reaction HfCpCl3(g) + (CH3)3CNH2(g) → HfN(s) + CH3C(CH2)CH3(g) + 5/2 C2H2(g) + 3 HCl(g) by r2SCAN+rVV10//rev-vdW-DF2 (remark: this method missed its lab check, putting depositions too far uphill) → electronic reaction energy 9.30 eV, reaction free energy with each gas at 1 bar (200 °C) 5.47 eV, reaction free energy with each gas at 1 bar (300 °C) 4.81 eV, reaction free energy with each gas at 1 bar (400 °C) 4.13 eV
α-Al2O3(0001) hydroxylated to 15.3 bridging OH/nm², reaction O-H* + PCl3 → O-PCl2* + HCl (first ligand exchange), simulation cell of area 1.37 nm² by r2SCAN+rVV10 → highest occupied level of the slab (before the step, relative to vacuum) -5.57 eV, lowest unoccupied level of the slab (before the step, relative to vacuum) -0.60 eV, highest occupied level of the slab (after the step, with any gaseous product gone, relative to vacuum) -6.35 eV, lowest unoccupied level of the slab (after the step, with any gaseous product gone, relative to vacuum) -1.84 eV
(0001) face of alpha-quartz SiO2 bearing 9.7 fluorine atoms per square nanometer, etch step (*O)SiF3 + CH3F(g) → *OCH3 + SiF4(g) (CH3F breaking the last Si-O back bond; once the site has reacted with 1 HF), in-plane cell area of 1.44 nm² by HSE06-D3(BJ)//r2SCAN+rVV10 with a CCSD(T) cluster correction (remark: r2SCAN+rVV10 missed its lab check on barriers; a barrierless path may exist; a higher saddle may lie on the way; other bonds change too; the saddle covers only a later part of the step; the saddle covers only part of the step) → reverse barrier (from the adsorbed products) 3.57 eV
Si-O bond cleavage in Si(C6H5)(OH)2-OSiH3 by HF2⁻ in water (cluster model of a low-k film or silane monolayer), 3 additional explicit water molecules, 1 M etchant, associative mechanism by LC-ωPBE-D3(BJ)/SMD//B3LYP-D4 (remark: this method missed its lab check) → Gibbs energy barrier at 25 °C (largest rise from the reactants or any minimum reached first) 49.3 kJ/mol, log10 of the Eyring rate per bond in s⁻¹ (25 °C, 1 mol/L of etchant) 4.2
zinc-blende InP (space group F-43m), N on P's site next to O on P's site, charge +1 by r²SCAN → Bader charge of In (one atom 1.6 Å from the defect's centre) 0.98 e, Bader charge of In (mean over 4 atoms 3.1 Å from the defect's centre) 0.97 e, Bader charge of P (mean over 2 atoms 3.3 Å from the defect's centre) -0.83 e, Bader charge of P (one atom 3.6 Å from the defect's centre) -0.82 e, Bader charge of In (one atom 4.2 Å from the defect's centre) 1.00 e, Bader charge of In (one atom 4.3 Å from the defect's centre) 0.94 e
complex of RuClF4 with SiCl3F formed when RuF5 and SiCl4 exchange ligands in the gas phase, spin quartet by ωB97X-D3(BJ) → Si-F distance (bond that the reaction forms) 1.63 Å, Si-F Mayer bond order (bond that the reaction forms) 0.93
phosphorus adatom on niobium (110) by transition-state theory on RPBE with r2SCAN+rVV10's prefactor (remark: the same calculation in r2SCAN+rVV10 missed its lab check on barriers) → rate per path of hopping in the easiest direction (25 °C) 570 s⁻¹, rate per path of hopping in the easiest direction (100 °C) 55000 s⁻¹, rate per path of hopping in the easiest direction (250 °C) 9.8e+06 s⁻¹, rate per path of hopping in the easiest direction (400 °C) 1.8e+08 s⁻¹
4-atom Au cluster on β-Si3N4(10-10) with 4.5 NH2 and 4.5 NH per nm², prior to any reaction with the substrate by rev-vdW-DF2 (remark: the same calculation in r2SCAN+rVV10 missed its lab check; may include a change of the surface itself) → energy of the heaped or upright form less the flat-lying form 0.41 eV
SnF4(001), reaction Sn* + 4 F* + 2 HBr(g) → Sn vacancy + SnF2Br2(g) + 2 HF(g) at a top Sn atom (originally bonded to 6 F), 1.65 nm² cell by ωB97M-V//r2SCAN+rVV10 (remark: r2SCAN+rVV10 missed its lab check on which materials etch) → overall reaction energy per atom removed 3.09 eV
CH3CHCH2N(CH3)CH3(ads) → CH3CHCH2(ads) + N(CH3)2(ads) on Ni2Al3(10-11) with Al termination by RPBE//rev-vdW-DF2 (remark: not checked against measurements) → reaction energy (each species adsorbed separately) -1.11 eV
clean InP(110), reaction Bi (adatom) + P (top layer) → Bi (top layer) + P (adatom) (incorporation of an adatom), 1.47 nm² cell by HSE06-D3(BJ)//r2SCAN+rVV10 (remark: not checked against measurements) → incorporation energy (negative if favourable) 0.54 eV
4H-SiC (space group P63mc), F on C's site next to Sc on Si's site, 4H polytype, charge -1, spin 1/2, on the hexagonal site of Si and the quasi-cubic site of C, about Cs symmetry, nucleus: Si with 3 C at 1.87 to 1.94 Å, 2.84 Å from the atom with the most spin, mean of 2 alike by HSE06 (remark: the isotropic part lacks core polarization) → principal ²⁹Si hyperfine value (smallest in size) -220 MHz, principal ²⁹Si hyperfine value (middle in size) -225 MHz, principal ²⁹Si hyperfine value (largest in size) -302 MHz
unsupported 6-cation-layer ZrO2 (100) slab cleaved from the centrosymmetric orthorhombic Pbcn phase, top and bottom surfaces each with 1 O swapped for as many NH per 29 Å², Miller indices of the 5.0 × 5.6 × 5.2 Å cell by HSE06 on r2SCAN+rVV10 geometries (remark: not checked against measurements; the Pbcn crystal isn't quite a minimum; it may have no barrier to the lower form; only metastable) → surface energy (mean of both faces, relative to the crystal and free NH3 and H2O at 0 K) 2.4 J/m2, energy relative to the bulk monoclinic (P21/c) phase and free NH3 and H2O at 0 K 844.4 meV per cation
OH adsorbed on the clean RuO2(110) surface, molecularly adsorbed at 0.85 per nm² by r2SCAN+rVV10 (remark: the slab's magnetism is unchecked; the slab's magnetism is probably much exaggerated) → deformation energy of the surface 0.30 eV, deformation energy of the adsorbate 0.00 eV, interaction energy of the deformed adsorbate and surface -3.36 eV, nonlocal dispersion term of the adsorption energy -0.13 eV, zero-point energy change on adsorption 0.13 eV, highest harmonic wavenumber of the adsorbate 3682 cm-1
amorphous-state HfF4, ligand transfer F* + SiCl3(CH3) → Cl* + SiFCl2(CH3), which hands Cl to a top Hf atom (originally bonded to 6 F), cell area 1.39 nm² by rev-vdW-DF2//r2SCAN+rVV10 (remark: not checked against measurements; one site of one small amorphous model) → adsorption energy before reaction (negative if bound) -0.47 eV, reaction energy (from the separated reactants to the separated products) -0.25 eV, reaction energy (from the separated reactants to the adsorbed products, before desorption) -0.62 eV, desorption energy of the gaseous product 0.37 eV
gaseous GeEt2Cl2, name: dichlorodiethylgermane by CCSD(T)//ωB97X-D3(BJ) (remark: not checked against measurements) → vertical ionization energy 10.27 eV, adiabatic ionization energy 9.57 eV, adiabatic electron affinity 0.58 eV, anion vertical detachment energy 2.62 eV
amorphous In-Ga-Zn oxide (In:Ga:Zn = 3:2:1), In atom (bonded to 5 O at 2.06 to 2.27 Å), defect-free, quenched sample 8 by r2SCAN with semicore states (remark: such values missed their lab check, which had only other elements; a learned potential made the glass) → quadrupole coupling C_Q of ¹¹⁵In 433 MHz
aqueous conversion of [Te(C2HO4)(OH)3] (seesaw, singlet, ligand bound by 1 carboxyl O, protonated at carboxyl O) to [Te(C2O4)(OH)2] (seesaw, singlet, ligand bound by 2 carboxyl O), balanced by liquid water; ligand, in any protonation state: oxalate by PBE0-D3(BJ)/SMD//B3LYP-D4 with no outer waters (remark: not checked against measurements) → standard Gibbs energy change at 25 °C 3.8 kJ/mol
oxidation of the Ge–H bond in the SiGe cluster model Ge(SiH3)2(OH)–H by H2O2 in aqueous solution, explicit solvation by 3 extra waters, 1 molar etchant, oxidation in more than one elementary step by ωB97M-V/SMD//B3LYP-D4 (remark: this method missed its lab check; probably too high, as this functional overestimates saddles with a long O-O bond) → Gibbs energy of the second transition state relative to the separated reactants (H-O forms, Ge-H breaks and O-O breaks, 25 °C) 151.7 kJ/mol
non-crystalline InGaZnO4 bearing 6.9 surface OH groups per nm², reaction O-H* + GaMe3 → O-GaMe2* + CH4 (first ligand exchange), simulation cell of area 1.16 nm² by transition-state theory on rev-vdW-DF2//r2SCAN+rVV10 (remark: r2SCAN+rVV10 missed its lab check on barriers; one patch of a glass that a learned potential made) → log10 of the rate of crossing the barrier in s⁻¹ (from the gas at 1 Torr, per free site, 400 °C) 4.0, log10 of the rate constant of crossing the barrier in s⁻¹ (from the adsorbed state, 100 °C) 6.3, log10 of the rate constant of crossing the barrier in s⁻¹ (from the adsorbed state, 200 °C) 7.6, log10 of the rate constant of crossing the barrier in s⁻¹ (from the adsorbed state, 300 °C) 8.4, log10 of the rate constant of crossing the barrier in s⁻¹ (from the adsorbed state, 400 °C) 9.0
amorphous oxide with a metal composition of In:Ga:Zn = 3:1:1, Zn atom (bonded to 4 O; 3.94 Å from the defect) at an O vacancy with one H 4.0 Å away (charge -1; as H on metal; the missing O was bonded to 2 In and 2 Zn; the metals nearest to the vacant site are Ga at 1.6 Å, In at 1.6 Å, Zn at 2.1 Å, Ga at 3.2 Å and Zn at 3.4 Å) by r²SCAN (remark: not checked against measurements; a learned potential made the glass; it may ionize in a larger cell; metals trap two of the electrons, and in HSE06 such forms are almost never as stable as charge +1; without the cell's charged background, about 0.2 eV higher per unit of positive charge; with the core hole its sign may differ) → initial-state Zn 1s binding-energy shift (relative to its element's mean in the defect-free film) 0.08 eV, initial-state Zn 1s binding-energy shift (relative to the same atom without the defect) -0.08 eV
amorphous indium-gallium oxide (3:1 In:Ga), O atom (bonded to 3 In and 1 Ga; 3.00 Å from the defect) at an O vacancy holding two H (charge +2; as one H on metal and a hydroxyl; the missing O was bonded to 2 In and 2 Ga; nearest metals Ga at 1.8 Å, In at 2.4 Å, Ga at 2.4 Å, In at 2.4 Å and Ga at 3.4 Å) by r²SCAN (remark: not checked against measurements; a learned potential made the glass; without the cell's charged background, about 0.2 eV higher per unit of positive charge; with the core hole its sign may differ) → initial-state O 1s binding-energy shift (relative to its element's mean in the defect-free film) 0.15 eV, initial-state O 1s binding-energy shift (relative to the same atom without the defect) -0.07 eV
Cu(acac)2 adsorbed on Al-terminated θ-CuAl2(001) precovered with 1.6 CH3CH(CH2)CH3 per nm², 1.83 nm² cell, acac: acetylacetonate by optB88-vdW//rev-vdW-DF2 (remark: the same calculation in rev-vdW-DF2 missed its lab check on clean surfaces; the surface itself rearranges; a bond is so stretched that an adsorbate may be little more than its pieces; the layer rearranges into a lower form than its reference; an adsorbed state may be short-lived; it may split as it lands) → adsorption energy (negative if bound) -5.40 eV
In in place of one Co atom in the top plane of the Co/Si-terminated CoSi2(110) surface, In relaxes off the site by rev-vdW-DF2 (remark: this method missed its lab check on pure metals) → substitution energy (In taken from gaseous InH3 minus 3/2 H2, Co returned to ferromagnetic solid Co) -1.46 eV, segregation energy (from the like site 3.8 Å deep, negative if this site is favored) -3.21 eV
binding of C4H6O6 to aqueous [TeO(OH)5]⁻, giving [Te(C4H3O6)(OH)4]⁻ with release of 2 H2O, ligand, in any protonation state: L-tartrate by PBE0-D3(BJ)/SMD//B3LYP-D4 with no outer waters (remark: not checked against measurements, and ωB97M-V/SMD's mean absolute error on binding constants is 9.3 log units) → log10 of the equilibrium constant at 25 °C 10.4
a single Mn adatom on TiN(111), with a full layer of O in the places of the next N by rev-vdW-DF2 (remark: the same calculation in r2SCAN+rVV10 missed its lab check on metal adatoms; an idealized termination) → adsorption energy from the free atom (negative if bound) -2.659 eV
reconstructed clean m-HfO2(001) surface, subsequently with O exchanged for 2 F (5.7 per nm²), recoil ejection of HfF4 from the surface, Hf at z_top − 1.69 Å (z_top = highest atom), HfF4 kicked as one unit along the outward normal with its shared ligands, bonded to the surface via 3 Hf-O and 3 F-Hf, A = 1.06 nm², T = 0 K, 11.91 eV recoil, single trajectory by r2SCAN molecular dynamics (remark: may be off, as the trajectory didn't conserve energy well) → magnetic moment within the HfF4's atomic spheres (at 20.04 fs) 0.00 μB, magnetic moment within the HfF4's atomic spheres (at 38.04 fs) 0.00 μB, magnetic moment within the HfF4's atomic spheres (at 62.04 fs) 0.00 μB, magnetic moment within the HfF4's atomic spheres (at 89.04 fs) 0.00 μB, magnetic moment within the HfF4's atomic spheres (at 123.65 fs) 0.00 μB, magnetic moment within the HfF4's atomic spheres (at 164.52 fs) 0.00 μB
GaP, Mg–vacancy defect pair (MgGa–VP), most stable configuration of each charge state by DD-r2SCAN (remark: not checked against measurements) → lowest principal value of the elastic dipole (positive if it expands the crystal) (charge 0) -5.2 eV, middle principal value of the elastic dipole (positive if it expands the crystal) (charge 0) -4.7 eV, highest principal value of the elastic dipole (positive if it expands the crystal) (charge 0) -1.1 eV
HfZrO4 (space group Pc), W on Hf's site next to interstitial H, polar orthorhombic phase, Hf and Zr in alternate (001) planes, charge -2, spin 1/2, about C1 symmetry, nucleus: Zr with 7 O at 2.03 to 2.35 Å, 3.76 Å from the atom with the most spin by DD-PBE0 on HSE06 geometries (remark: hardly checked against measurements for such a metal; the isotropic part is numerically unsure by about 3 MHz; the isotropic part lacks core polarization) → isotropic ⁹¹Zr hyperfine coupling a -7.55 MHz
Sc substituting for Hf near the a-HfO2/a-InGaZn4O7 interface, site in the amorphous HfO2 film, 0.7 Å off interface 1, CN = 5 (O) by TASK (remark: one site in one model; involves a charge at which the stack's own anions bond to each other; the same calculation in HSE06 missed its lab check) → effective correlation energy U (charge 0) 0.04 eV
[TeO(C2O4)(OH)4]2- (solvent: water), octahedral, singlet, ligand bound by 1 carboxyl O; ligand, in any protonation state: oxalate by ωB97M-V/SMD//B3LYP-D4 with no outer waters → HOMO energy -9.573 eV, LUMO energy (may be a diffuse state) -0.129 eV, continuum solvation energy -811.0 kJ/mol, dipole moment (about the center of mass) 13.03 D
the aqueous cleavage of the Ga-P bond of Ga(OH)2(H2O)-PH2 (a cluster model of GaP) by acid hydrolysis with H3O⁺, 4 further explicit waters, etchant at 1 mol/L, hydrolysis by ωB97M-V/SMD//B3LYP-D4 (remark: this method missed its lab check; includes the metal's uptake of water; the metal may hold too few waters) → electronic energy of the intermediate relative to the separated reactants (with the bond whole and no new group other than water on the metal) -74.1 kJ/mol